First-principles data

Calculations on a Cl atom (in Cl2HSi; bonded to Si; one of 2 alike) of reacted SiHCl3 (split into Cl2HSi (on As) and Cl (on Ga)) on clean GaAs(110) (at a coverage of 0.74/nm²) with PBEsol ΔSCF on r2SCAN+rVV10 geometries (remark: not checked against measurements; other products may be lower) yield a chemical shift ΔEb of the chlorine 2p3/2 binding energy relative to chlorine bonded to silicon in SiHCl₃ vapour of -1.78 eV.

With HSE06 ΔSCF on r2SCAN+rVV10 geometries, we obtain for a Cl atom (bonded to Al) of intact adsorbed AlCl3 on clean GaN(101̄0) (at a coverage of 1.01/nm²) (remark: not checked against measurements; at best metastable, as a reacted form is lower) a chemical shift ΔEb of the chlorine 2p3/2 binding energy relative to chlorine bonded to aluminum in AlCl₃ vapour of -2.39 eV.

With r2SCAN ΔSCF on r2SCAN+rVV10 geometries, we obtain for a Cl atom (in Cl2HSi; bonded to Si; Cl-Si 2.11 Å) of reacted SiHCl3 (split into Cl2HSi (on O) and Cl (on In)) on adsorbate-free In₂O₃(111) in the bixbyite structure (at a coverage of 0.56/nm²) (remark: not checked against measurements; other products may be lower) a chemical shift ΔEb of the chlorine 2p3/2 binding energy relative to chlorine bonded to silicon in SiHCl₃ vapour of -0.83 eV, an initial-state component of the Cl 2p3/2 binding energy shift with respect to Cl bound to Si in gaseous SiHCl₃ of 0.58 eV and a final-state relaxation contribution to the Cl 2p3/2 chemical shift from chlorine bonded to silicon in the free SiHCl₃ molecule of -1.41 eV.

Calculations on a Cl atom (bonded to Ta, and to Si of the surface) of intact adsorbed TaCl5 on pristine NiSi(010) in the Pnma setting with b as the smallest lattice parameter (at a coverage of 0.89/nm²) with PBEsol ΔSCF on r2SCAN+rVV10 geometries (remark: not checked against measurements; the thin slab distorts; the surface is metastable, as it has a lower form; at best metastable, as a reacted form is lower) yield a ΔEB(Cl 2p3/2) + Φ(adsorbate-free surface), relative to the average over 5 Cl bonded to Ta in gaseous TaCl₅ of -1.81 eV.

Calculations on a Cl atom (bonded to Si; one of 2 alike) of intact adsorbed SiCl4 on clean monoclinic HfO₂(001) slab (at a coverage of 0.95/nm²) with r2SCAN ΔSCF on r2SCAN+rVV10 geometries (remark: not checked against measurements; the surface is metastable, as it has a lower form; at best metastable, as a reacted form is lower) yield a chemical shift ΔEb of the chlorine 2p3/2 binding energy relative to chlorine bonded to silicon in SiCl₄ vapour of -3.52 eV, an initial-state component of the Cl 2p3/2 binding energy shift with respect to Cl bound to Si in gaseous SiCl₄ of -2.23 eV and a final-state relaxation contribution to the Cl 2p3/2 chemical shift from chlorine bonded to silicon in the free SiCl₄ molecule of -1.29 eV.

With r2SCAN ΔSCF on r2SCAN+rVV10 geometries, we obtain for a Cl atom (in Cl3OW; bonded to W, and to 2 Mo of the surface) of reacted WOCl4 (split into Cl3OW (on Mo) and Cl (on Mo)) on pristine Mo(110) (at a coverage of 0.89/nm²) (remark: not checked against measurements; other products may be lower) a ΔBE(Cl 2p3/2) vs. Cl bonded to W in WOCl₄(g) (adsorbate-free surface work function Φ added) of -1.62 eV, a Cl 2p3/2 BE shift, initial-state part (adsorbate-free surface WF added, reference: Cl bonded to W in gas-phase WOCl₄) of 0.97 eV and an electronic relaxation part of the work-function-corrected chlorine 2p3/2 XPS shift vs. Cl attached to W in WOCl₄ vapour (Φ of the adsorbate-free surface added) of -2.59 eV.

Calculations on a Cl atom (bonded to 3 Y of the surface) of reacted HCl (split into Cl (on Y) and H (on O)) on adsorbate-free Y₂O₃(111) in the bixbyite structure (at a coverage of 0.52/nm²) with HSE06 ΔSCF on r2SCAN+rVV10 geometries (remark: not checked against measurements; other products may be lower) yield a chemical shift ΔEb of the chlorine 2p3/2 binding energy relative to chlorine bonded to hydrogen in HCl vapour of -4.03 eV.

With r2SCAN ΔSCF on r2SCAN+rVV10 geometries, we obtain for a Cl atom (bonded to Mo, and to Ir of the surface; Cl-Mo 2.54 Å, Cl-surface Ir 2.41 Å) of intact adsorbed MoOCl4 on Ir(111), with a quarter layer of O in fcc hollows (2×2) (coverage 0.98 per nm²) (remark: not checked against measurements; at best metastable, as a reacted form is lower) a ΔBE(Cl 2p3/2) vs. Cl bonded to Mo in MoOCl₄(g) (adsorbate-free surface work function Φ added) of -1.99 eV, a Cl 2p3/2 BE shift, initial-state part (adsorbate-free surface WF added, reference: Cl bonded to Mo in gas-phase MoOCl₄) of 0.65 eV and an electronic relaxation part of the work-function-corrected chlorine 2p3/2 XPS shift vs. Cl attached to Mo in MoOCl₄ vapour (Φ of the adsorbate-free surface added) of -2.64 eV.

Calculations on a Cl atom (bonded to Zr; one of 4 alike) of intact adsorbed ZrCl4 on β-Si₃N₄(0001) carrying 6.0 F nm⁻² and 6.0 NH nm⁻² (at a coverage of 0.67/nm²) with PBEsol ΔSCF on r2SCAN+rVV10 geometries (remark: not checked against measurements) yield a chemical shift ΔEb of the chlorine 2p3/2 binding energy relative to chlorine bonded to zirconium in ZrCl₄ vapour of -1.40 eV.

With PBEsol ΔSCF on r2SCAN+rVV10 geometries, we obtain for a Cl atom (bonded to Si of the surface; one of 3 alike) of reacted NbCl5 (split into Cl2Nb (on Si) and 3 × Cl (on Si)) on unpassivated silicon (100) in the p(2×2) tilted-dimer structure (at a coverage of 0.85/nm²) (remark: not checked against measurements; other products may be lower) a Cl 2p3/2 core-electron binding-energy shift relative to molecular NbCl₅ in the gas phase, Cl bound to Nb, mean over 5 atoms of -1.98 eV.

With HSE06 ΔSCF on r2SCAN+rVV10 geometries, we obtain for a Cl atom (bonded to Si of the surface) of reacted SiH2Cl2 (split into ClH2Si (on C and Si) and Cl (on Si)) on bare 4H-SiC(11-20) (coverage 0.93 per nm²) (remark: not checked against measurements; other products may be lower) a chemical shift ΔEb of the chlorine 2p3/2 binding energy relative to chlorine bonded to silicon in SiH₂Cl₂ vapour of -2.22 eV.

With PBEsol ΔSCF on r2SCAN+rVV10 geometries, we obtain for a Cl atom (in Cl3Zr; bonded to Zr; one of 2 alike) of the adsorbed product of the step ZrCl4 → ZrCl3* + Cl* on unpassivated germanium (100) in the p(2×2) tilted-dimer structure (at a coverage of 0.78/nm²) (remark: not checked against measurements; the product may have lower forms) a chemical shift ΔEb of the chlorine 2p3/2 binding energy relative to chlorine bonded to zirconium in ZrCl₄ vapour of -2.91 eV.

With HSE06 ΔSCF on r2SCAN+rVV10 geometries, we obtain for a Cl atom (bonded to Al, and to Si of the surface) of intact adsorbed AlMe2Cl on bare Si0.5Ge0.5(100), with buckled dimers (p(2×2)) (coverage 0.82 per nm²) (remark: not checked against measurements; one random arrangement of the alloy; at best metastable, as a reacted form is lower) a gas-phase-referenced Cl 2p3/2 CLS (Me2AlCl, Cl bonded to Al) of -0.93 eV.

Calculations on a Cl atom (bonded to Si; 3.8 Å above the adsorbate-free surface's top heavy atom) of intact adsorbed SiCl4 on clean monoclinic ZrO₂(1̄11) slab (at a coverage of 0.75/nm²) with PBEsol ΔSCF on r2SCAN+rVV10 geometries (remark: not checked against measurements; at best metastable, as a reacted form is lower) yield a chemical shift ΔEb of the chlorine 2p3/2 binding energy relative to chlorine bonded to silicon in SiCl₄ vapour of -3.02 eV.

With RPBE ΔSCF on r2SCAN+rVV10 geometries, we obtain for a Cl atom (in Cl2Sn; bonded to Sn, and to Si of the surface; one of 2 alike) of reacted SnCl4 (split into Cl2Sn (on Co and Si) and 2 × Cl (on Co and Si)) on Si-terminated bare CoSi₂(111) surface (outermost trilayer Si-Co-Si) (at a coverage of 0.91/nm²) (remark: not checked against measurements; other products may be lower) a ΔBE(Cl 2p3/2) vs. Cl bonded to Sn in SnCl₄(g) (adsorbate-free surface work function Φ added) of -2.44 eV.

With PBEsol ΔSCF on r2SCAN+rVV10 geometries, we obtain for a Cl atom (bonded to 2 Zn of the surface) of reacted TaCl5 (split into Cl4Ta (on O and Zn) and Cl (on Zn)) on hydroxyl-terminated wurtzite ZnO(0001) with bridging OH at a surface density of 5.6 nm⁻² (at a coverage of 0.92/nm²) (remark: not checked against measurements; the slab has an unscreened polarization field; other products may be lower) a Cl 2p3/2 core-electron binding-energy shift relative to molecular TaCl₅ in the gas phase, Cl bound to Ta, mean over 5 atoms of -4.41 eV.

Calculations on a Cl atom (in BCl2; bonded to B, and to 3 Ta of the surface) of the adsorbed product of the step BCl3 → BCl2* + Cl* on pristine Ta(110) (at a coverage of 0.81/nm²) with r2SCAN ΔSCF on r2SCAN+rVV10 geometries (remark: not checked against measurements; the product may have lower forms) yield a ΔBE(Cl 2p3/2) vs. Cl bonded to B in BCl₃(g) (adsorbate-free surface work function Φ added) of -1.79 eV, a Cl 2p3/2 BE shift, initial-state part (adsorbate-free surface WF added, reference: Cl bonded to B in gas-phase BCl₃) of 1.66 eV and an electronic relaxation part of the work-function-corrected chlorine 2p3/2 XPS shift vs. Cl attached to B in BCl₃ vapour (Φ of the adsorbate-free surface added) of -3.45 eV.

Calculations on a Cl atom (bonded to 3 Pd of the surface; one of 2 alike) of reacted Cl2 (split into 2 × Cl (on Pd)) on pristine Pd(111) (at a coverage of 0.95/nm²) with PBEsol ΔSCF on r2SCAN+rVV10 geometries (remark: not checked against measurements; other products may be lower) yield a Cl 2p3/2 XPS BE shift (ref. Cl bonded to Cl in Cl₂ gas, adsorbate-free surface WF added) of -4.35 eV.

With RPBE ΔSCF on r2SCAN+rVV10 geometries, we obtain for a Cl atom (bonded to 3 Rh of the surface) of the adsorbed product of the step WCl5 → WCl4* + Cl* on bare Rh(111) (coverage 1.01 per nm²) (remark: not checked against measurements; the product may have lower forms) a ΔBE(Cl 2p3/2) vs. Cl bonded to H in HCl(g) (adsorbate-free surface work function Φ added) of -3.81 eV.

With PBEsol ΔSCF on r2SCAN+rVV10 geometries, we obtain for a Cl atom (bonded to 3 Ag of the surface) of the adsorbed product of the step TiCl4 → TiCl3* + Cl* on pristine Ag(111) (at a coverage of 0.87/nm²) (remark: not checked against measurements; the product may have lower forms) a ΔBE(Cl 2p3/2) vs. Cl bonded to Ti in TiCl₄(g) (adsorbate-free surface work function Φ added) of -3.75 eV.

With PBEsol ΔSCF on r2SCAN+rVV10 geometries, we obtain for a Cl atom (bonded to W) of intact adsorbed WCl5 on clean TiN(100) (at a coverage of 0.86/nm²) (remark: not checked against measurements; a charge-transfer final state, so the main line may lie higher) a ΔBE(Cl 2p3/2) vs. Cl bonded to H in HCl(g) (adsorbate-free surface work function Φ added) of -6.74 eV.

Calculations on a Cl atom (bonded to 3 La of the surface; accepting an H bond from O) of reacted SiHCl3 (split into Cl2HSi (on O) and Cl (on La)) on hydroxylated hexagonal La2O3(0001), with 10.0 OH per nm² (coverage 0.83 per nm²) with r2SCAN ΔSCF on r2SCAN+rVV10 geometries (remark: not checked against measurements; one of several forms of this termination; the surface is metastable, as it has a lower form; other products may be lower; a little less sure, as it converged slowly) yield a chemical shift ΔEb of the chlorine 2p3/2 binding energy relative to chlorine bonded to silicon in SiHCl₃ vapour of -4.93 eV and a final-state relaxation contribution to the Cl 2p3/2 chemical shift from chlorine bonded to silicon in the free SiHCl₃ molecule of -1.67 eV.

With PBEsol ΔSCF on r2SCAN+rVV10 geometries, we obtain for a Cl atom (in Cl4Mo; bonded to Mo, and to 2 Ni of the surface; one of 2 alike) of the adsorbed product of the step MoCl5 → MoCl4* + Cl* on bare Ni(111) (coverage 1.20 per nm²) (remark: not checked against measurements; the product may have lower forms) a ΔBE(Cl 2p3/2) vs. Cl bonded to H in HCl(g) (adsorbate-free surface work function Φ added) of -3.47 eV.

With PBEsol ΔSCF on r2SCAN+rVV10 geometries, we obtain for a Cl atom (bonded to W) of intact adsorbed WCl5 on bare TiSi₂ (001) substrate (C54 phase) (at a coverage of 0.64/nm²) (remark: not checked against measurements; the thin slab distorts; the surface is metastable, as it has a lower form; at best metastable, as a reacted form is lower; a charge-transfer final state, so the main line may lie higher) a ΔBE(Cl 2p3/2) vs. Cl bonded to H in HCl(g) (adsorbate-free surface work function Φ added) of -6.02 eV.